DFT results

According to RPBE//r2SCAN+rVV10, the etch step *OH + *OH → *O + H2O(g) (H2O forming from OH and a neighbouring OH; once the site has reacted with 2 HCl) on pristine rutile SnO2(110) (1.29 nm² supercell) (remark: not checked against measurements; sensitive to the slab's thickness; the initial surface may have a lower form) has a reaction barrier of 2.07 eV and an Ea,rev (from adsorbed products) of 0.70 eV.